[PBE] Ta2WTiO8 (space group Pm), in the V2WTiO8 lattice: mean NN distance = 1.947 Å, average of the 6 shortest interatomic distances from the Ta site = 2.002 Å
[PBE] GaAl3B2As6 (space group Cm), -1.5% biaxial strain in the (001) plane, other dimensions held: mean NN distance = 2.241 Å, distance from aluminum to the closest atom in its first coordination shell = 2.393 Å, d_max from Al to its first coordination shell = 2.514 Å
[PBE] CoNi3B2 (space group C2), biaxially strained by -3.6% in the (100) plane, cell otherwise fixed: mean NN distance = 2.049 Å, distance from boron to the closest atom in its first coordination shell = 2.033 Å, d_max from B to its first coordination shell = 2.118 Å
[PBEsol] TiAu (space group Pm-3m), in the TiPt lattice: mean NN distance = 2.718 Å, average of the 8 shortest interatomic distances from the Au site = 2.718 Å
[PBE] GeSiO4 (space group C2), on the lattice of SnSiO4: mean NN distance = 1.669 Å, average of the 4 shortest interatomic distances from the Ge site = 1.759 Å
[PBEsol] GeSnO3 (space group Pm-3m), in the GeTiO3 lattice: mean NN distance = 2.080 Å, average of the 6 shortest interatomic distances from the Sn site = 1.921 Å
[r²SCAN] ordered InP0.25As0.75 (space group R3m), +2.4% [11-20] uniaxial strain, lateral dimensions fixed: mean NN distance = 2.623 Å, distance from phosphorus to the closest atom in its first coordination shell = 2.574 Å, d_max from P to its first coordination shell = 2.632 Å
[PBEsol] rock-salt silver chloride, biaxially strained by +2.4% in the (111) plane, cell otherwise fixed: mean NN distance = 2.766 Å, distance from silver to the closest atom in its first coordination shell = 2.766 Å, d_max from Ag to its first coordination shell = 2.766 Å
[LDA] MnPtGa2 (space group Fm-3m), in the MnCoGa2 lattice: mean NN distance = 2.461 Å, average of the 8 shortest interatomic distances from the Pt site = 2.461 Å
[PBEsol] WSSe, 2D form: mean NN distance = 2.455 Å, thickness d from the bottommost to the topmost atom = 3.338 Å, unit-cell parameter a = 3.175 Å, average of the 6 shortest interatomic distances from the W site = 2.481 Å
[rev-vdW-DF2] ScAlBN3 (space group Cmcm), on the lattice of GaAlBN3: mean NN distance = 1.636 Å, average of the 3 shortest interatomic distances from the Sc site = 1.937 Å
[PBEsol] TaIrO4 (space group P2_1/c), in the TaNbO4 lattice: mean NN distance = 2.002 Å, average of the 6 shortest interatomic distances from the Ir site = 2.066 Å
[PBE] MoTi2Cr2N5 (space group R3m), in the ZrTi2Cr2N5 lattice: mean NN distance = 2.112 Å, average of the 6 shortest interatomic distances from the Mo site = 2.199 Å
[PBEsol] Mn3Fe3Sn2 (space group P-6m2), biaxially strained by +1% in the (0001) plane, cell otherwise fixed: mean NN distance = 2.504 Å, distance from manganese to the closest atom in its first coordination shell = 2.437 Å, d_max from Mn to its first coordination shell = 3.008 Å
[PBE] In2AlSb3 (space group P3m1), in the Ga2AlSb3 lattice: mean NN distance = 2.672 Å, average of the 4 shortest interatomic distances from the In site = 2.726 Å
[r2SCAN+D3(BJ)] ordered ZrSe0.5Te1.5 (space group Pm), in the Mo2SeTe3 lattice: mean NN distance = 2.728 Å, average of the 8 shortest interatomic distances from the Zr site = 2.950 Å
[PBEsol] D022-TiGa3, biaxially strained by +1.6% in the (100) plane, cell otherwise fixed: mean NN distance = 2.668 Å, distance from gallium to the closest atom in its first coordination shell = 2.668 Å, d_max from Ga to its first coordination shell = 2.911 Å
[PBEsol] Ca2MgH4Sb2O10 (space group P-1), in the Ca2MgH4P2O10 lattice: mean NN distance = 1.590 Å, average of the 4 shortest interatomic distances from the Sb site = 1.871 Å
[r²SCAN] In2Ge2O7 (indium germanate) (space group Fd-3m), biaxially strained by +2% in the (001) plane, cell otherwise fixed: mean NN distance = 1.972 Å, distance from indium to the closest atom in its first coordination shell = 2.140 Å, d_max from In to its first coordination shell = 2.140 Å
[PBEsol] wurtzite silicon carbide, shear strain of +1.5% between the [1-100] and [0001] directions: mean NN distance = 1.881 Å, distance from silicon to the closest atom in its first coordination shell = 1.880 Å, d_max from Si to its first coordination shell = 1.898 Å
[PBE] Pt4Bi7Sb (space group R3), shear strain of +1.8% between the [1-100] and [11-20] directions: mean NN distance = 2.780 Å, distance from platinum to the closest atom in its first coordination shell = 2.714 Å, d_max from Pt to its first coordination shell = 2.885 Å
[PBE] NbSe2, sheet, +3% uniaxial strain along a shortest lattice vector, other dimensions held: mean NN distance = 2.615 Å, thickness d from the bottommost to the topmost atom = 3.298 Å, distance from selenium to the closest atom in its first coordination shell = 2.615 Å, d_max from Se to its first coordination shell = 2.627 Å
[PBE] Ru4Ge3Si (space group R3), +2% biaxial strain in the (11-20) plane, other dimensions held: mean NN distance = 2.462 Å, distance from germanium to the closest atom in its first coordination shell = 2.466 Å, d_max from Ge to its first coordination shell = 3.098 Å
[PBE] Ba2TiRuO6 (space group C2/m), in the Ba2PbRuO6 lattice: mean NN distance = 2.205 Å, average of the 6 shortest interatomic distances from the Ti site = 2.101 Å